Calculated properties

low-cristobalite SiO2(101) carrying 4.9 single silanol (≡Si–OH) sites per nm², etch step (*O)SnF3 + HCl(g) → *OH + SnClF3(g) (HCl breaking the last Sn-O back bond; once the site has reacted with 2 HF; Sn in place of the reacting Si atom; the site also has a dative bond to *OH), simulation box with 1.63 nm² in-plane area by HSE06-D3(BJ)//r2SCAN+rVV10 (remark: the saddle covers only part of the step) → computed band gap of the thin slab at the transition state, including surface states 5.72 eV
amorphous Si3N4 functionalized with NH2 (4.3/nm²) and NH (4.3/nm²), etch step (*N)2(*NH)Si(NH2) + H2O(g) → (*N)2Si(NH2)(OH) + *NH2 (H2O breaking the Si-N back bond (to *NH)), Si site with initial Si-N bond lengths of 1.71, 1.71, 1.81 and 1.85 Å, cleavage of the 1.71 Å bond, 1.16 nm² surface cell by HSE06-D3(BJ)//r2SCAN+rVV10 (remark: one patch of a glass that a learned potential made; one site of one small amorphous model; the surface is metastable, as it has a lower form) → computed pre-reaction bandgap of the thin slab with surface states 4.34 eV, E_HOMO (slab, before reaction, vs. vacuum) -5.17 eV, vacuum-aligned LUMO level of the starting slab -0.83 eV